Within r²SCAN+rVV10, Zn₇MgS₅Se₃ (#156) is found to have a reciprocal of the direction-averaged inverse hole effective mass of 0.445 mₑ.
MgBa₃O₄ (#167) was studied in EV93 (remark: doubtful), where its reciprocal of the direction-averaged inverse hole effective mass equals 1.308 mₑ.
Rb₂K₂SSe (#99) was studied in GGA-PBEsol (remark: doubtful), where its reciprocal of the direction-averaged inverse hole effective mass equals 1.853 mₑ.
CaInAlCl6 (P312) was studied in r²SCAN (remark: doubtful), where its reciprocal of the direction-averaged inverse hole effective mass equals 0.798 mₑ.
Y₂OSeF₂ (#166) was studied in r²SCAN+rVV10, where its reciprocal of the direction-averaged inverse hole effective mass equals 0.700 mₑ.
Within GGA-PBEsol, Zn₃SeTe₂ (#9) is found to have a reciprocal of the direction-averaged inverse hole effective mass of 0.220 mₑ, a Voigt–Reuss–Hill shear modulus of 25.53 GPa, an aggregate Young's modulus Y (VRH) of 66.25 GPa, a ν_VRH of 0.298, a vL (polycrystal) of 3.958 km/s and an aggregate shear-wave velocity VS of 2.124 km/s.
Within r²SCAN, SnGe₂Se₆ (#15) (remark: doubtful) is found to have a reciprocal of the direction-averaged inverse hole effective mass of 0.897 mₑ.
ZnMgRb₂F₆ (#225) was studied in r²SCAN (remark: doubtful), where its reciprocal of the direction-averaged inverse hole effective mass equals 5.085 mₑ.
Within GGA-PBEsol, ordered AlAs₀.₅Sb₀.₅ (#122) is found to have a reciprocal of the direction-averaged inverse hole effective mass of 0.232 mₑ, a Voigt–Reuss–Hill shear modulus of 33.62 GPa, an aggregate Young's modulus Y (VRH) of 85.44 GPa, a stiffness matrix element C11 of 93.04 GPa, a stiffness matrix element C12 of 46.60 GPa and a stiffness matrix element C13 of 46.94 GPa.
Within TASK, Ba4AlGa3O10 (Fmm2) (remark: doubtful) is found to have a reciprocal of the direction-averaged inverse hole effective mass of 1.986 mₑ.
InCdRbBr₆ (#149) was studied in r²SCAN (remark: doubtful), where its reciprocal of the direction-averaged inverse hole effective mass equals 2.297 mₑ.
Within r²SCAN, ordered Ga₀.₄Al₀.₆N (#44) is found to have a reciprocal of the direction-averaged inverse hole effective mass of 0.878 mₑ.